Task: estimate the vdW-DF-cx result for tetragonal yttrium pyrogermanate.
Answer: computed band-gap energy 4.1 eV

Task: estimate the r2SCAN meta-GGA result for SnGe6Se3S2Te2 [Imm2] (at 1 GPa) (remark: doubtful: the gap is so narrow that the bands may be crossed or inverted).
Answer: computed band-gap energy 0.1 eV

Q: What does DFT (PBEsol) give for Nb5Mo [P4/mmm] (+3.6% [001]/[110] shear strain)?
A: The computed band-gap energy is 0.0 eV.

Q: What does SOGGA11-X give for Al4SnSiTe2 [I-4]?
A: The computed band-gap energy is 3.1 eV.

Q: What does GW (G₀W₀@PBE) give for ScIr2In [Fm-3m]?
A: The computed band-gap energy is 0.0 eV.

Task: estimate the TASK result for La2Ir4GaGe3 [P-4m2] (lattice fixed to that of La2Ir4GaSi3).
Answer: computed band-gap energy 0.0 eV

Task: estimate the DSH result for PbCd4S5 [Imm2].
Answer: computed band-gap energy 2.7 eV

Task: estimate the evGW0@PBEsol result for WMoAs2Br2 [P3m1] (biaxially strained by -2% in the (0001) plane).
Answer: computed band-gap energy 0.9 eV

Q: What does PBEsol+DMFT give for Y4Co3Zn [Pmm2] (biaxially strained by -1% in the (010) plane)?
A: The computed band-gap energy is 0.0 eV.

Task: estimate the RS-DDH result for Mg3WN4 [C2/m] (biaxially strained by -0.5% in the (001) plane).
Answer: computed band-gap energy 3.2 eV

Q: What does HSE06 hybrid DFT give for Pb3CdSe4 [P4/mmm] (biaxially strained by -1% in the (100) plane)?
A: The computed band-gap energy is 0.4 eV.

Q: What does HSE06 hybrid DFT give for SrAg2GeS2Se2 [P2_12_12]?
A: The computed band-gap energy is 1.2 eV.